Computed values

ωB97M-V//ωB97X-D3(BJ) run on the gas-phase dissociative ionization e⁻ + SiO2 → SiO + O⁺ + 2 e⁻ (remark: not checked against measurements) finished: thermochemical threshold at 0 K = 18.03 eV
r²SCAN-D4//ωB97M-V run on the gas-phase reaction Te(OtBu)2 + H2O → Te(OH)(OtBu) + tBuOH (remark: not checked against measurements; the barrier from the reactants' complex may be much higher) finished: ΔH‡ (298 K), one step, relative to separated reactants = 44.7 kJ/mol
B2GP-PLYP-D3(BJ)//ωB97X-D3(BJ) run on Cl atom elimination from CrCl4 upon gas-phase electron capture to leave the CrCl3⁻ anion (remark: not checked against measurements) finished: thermochemical threshold at 0 K = -0.95 eV
PBEsol at r²SCAN's lattice run on wurtzite GaN (space group No. 186), Al(Ga)–H(i) pair, charge +1, Cs symmetry, local vibrational mode: the highest of 6, mainly a stretch of N-H finished: harmonic wavenumber = 3441 cm⁻¹
r2SCAN run on a-In–Ga–Zn–O with cation ratio In:Ga:Zn = 1:4:1, Ga atom (bonded to 4 O; 3.13 Å from the defect) at an O vacancy holding one H (charge +1; as H on metal; the missing O was bonded to 1 In and 2 Ga; nearest metals Zn at 2.0 Å, In at 2.3 Å, Ga at 2.7 Å, Ga at 3.1 Å and Ga at 3.4 Å) (remark: such values missed their lab check; a learned potential made the glass; includes a lasting rearrangement of the glass) finished: ⁷¹Ga quadrupole coupling C_Q (eQV_zz/h) = 13.4 MHz, quadrupole asymmetry parameter η = 0.51
r²SCAN with semicore states run on a-In–Ga–Zn–O with cation ratio In:Ga:Zn = 2:1:1, O atom (bonded to 2 In and 1 Ga at 1.89 to 2.08 Å), defect-free, quenched sample 6 (remark: such values missed their lab check; a learned potential made the glass) finished: oxygen-17 quadrupolar coupling C_Q = 3.99 MHz
transition-state theory on HSE06-D3(BJ)//r²SCAN+rVV10 run on amorphous HfO2 with 6.7 OH per nm², reaction O-H* + Ru(EtCp)(NC4H4) → O-Ru(NC4H4)* + EtCpH (Ru(EtCp)(NC4H4) = (ethylcyclopentadienyl)(pyrrolyl)ruthenium), 1.19 nm² cell, gas at 10 Pa (remark: r2SCAN+rVV10 missed its lab check on sticking probabilities; one patch of a glass that a learned potential made; with estimated vibrations) finished: log10 of the net rate per site in s⁻¹ at 150 °C, ignoring competing reactions = -19.5, log10 of the net rate per site in s⁻¹ at 250 °C, ignoring competing reactions = -13.4, log10 of the net rate per site in s⁻¹ at 350 °C, ignoring competing reactions = -9.3, log10 of the net rate per site in s⁻¹ at 450 °C, ignoring competing reactions = -7.0
r²SCAN+rVV10 run on N* on Si(100)-(2×1) (1 OH + 1 H per dimer, all OH on the same side of the row), coverage 0.85 per nm² (remark: the gap nearly closes, so it's sensitive to the cell and method; a bond of the surface opens) finished: shortest N(adsorbate)-Si(surface) bond length = 1.66 Å